DFT results

When an O vacancy near the a-HfO2/monolayer-MoS2 interface (4.2 Å into the amorphous HfO2 from interface 1, at a site bonded to 3 Hf) is calculated with HISS (remark: one site in one model; a lower structure may be missing; the same calculation in HSE06 missed its lab check), the effective correlation energy U for defect charge q = +1 is -0.02 eV.
When interstitial H in amorphous In-Ga-Zn oxide (In:Ga:Zn = 10:1:1) (177-atom sample no. 6) is calculated with HSE06 (relaxed in HSE06) + transition-state theory with r2SCAN prefactors (remark: a learned potential made the glass; the activation energy is too high, to judge by measurements), the E_a of defect diffusion in charge state +1, 100–400 °C is 1.22 eV and the Arrhenius pre-exponential of the diffusivity as log10(D_0 in cm²/s), q = +1, T = 100–400 °C is -1.1.
We ran PBEsol on F_{i} in gallium monoarsenide (GaAs) (charge -1) and found that its isotropic on-site force constant of F is 3.1 eV/Å².
We ran r2SCAN+rVV10 on (001)-oriented o-HfO2 (Pca2_1) between two shorted SrVO3(001) electrodes terminated by SrO planes (8 cation planes thick, cubic perovskite SrVO3 strained to fit the film, abrupt single-domain model, polarization counted from cubic fluorite) (remark: not checked against measurements; the electrode is strained by up to 7.2%) and found that its polarisation along the film normal at mid-thickness as a proportion of its bulk value is 114 %.